- Cu6MnHfSb6F42 (R-3, #148): DFT-HSE06 calculated bandgap 0.75 eV
- ScInO3 (Ibca, #73): DFT-r2SCAN atomic volume 12.5 Å³ per atom
- LaInPb5 (Cm, #8), (20-3) surface plane: DFT-r2SCAN surface energy σ 0.46 J/m^2
- Ni4SnGe (P21/m, #11), (100) surface plane, no spin: DFT-r2SCAN work function 4.56 eV
- Zr3Sn2B4 (P-3m1, #164): DFT-r2SCAN atomic volume 14.6 Å³ per atom
- BaCaHfO4 (Cmcm, #63): a calculation of effective masses (r2SCAN on HSE06's structure, without spin-orbit coupling) VB1–VB2 splitting at the VBM 0.08 eV
- Pt2ZrAl (P63/mmc, #194), (10-10) surface plane: DFT-r2SCAN surface energy σ 2.07 J/m^2
- Zr3CdB4 (P-6m2, #187): DFT-r2SCAN atomic volume 13.4 Å³ per atom
- CsRh5IrAl4Te2 (Pmmm, #47): DFT-r2SCAN formation energy from the elements -0.93 eV per atom
- SrMgBeN2 (P-1, #2): DFT-HSE06 calculated bandgap 2.78 eV
- Ba26MgO27 (R3m, #160): r2SCAN0 calculated bandgap 4.41 eV
- Cu3Al10Se17 (C2, #5): DFT-r2SCAN compression modulus 45 GPa